Crystal & Case & Method & Remark & Result \\
\hline
Σ41 (540)[001] symmetric tilt grain boundary in CsCl-type RuAl & - & DFT-PBEsol & not checked against measurements; a lower structure may exist; may depend on the cell's size & work of separation 3.96 J/m² \\
TiSi2(001)/Cl/TiSi2(001) sandwich structure (C54 TiSi2, 11.9 Cl atoms per nm²) & listed from the bottom up, close-packed rows parallel, with a the shortest axis and c the longest & RPBE & the same calculation in r2SCAN missed its lab check; an idealized interface; a small or negative work is unsure; a lower structure may exist & work of separation (at the weakest cut) 0.05 J/m² \\
(30-34)[1-210] STGB in hcp Ru & - & DFT-PBEsol & not checked against measurements & work of separation 5.14 J/m² \\
the Σ3 (111)[1-10] symmetric tilt grain boundary in CsCl-type NiAl & - & DFT-PBEsol & not checked against measurements & work of separation 3.84 J/m² \\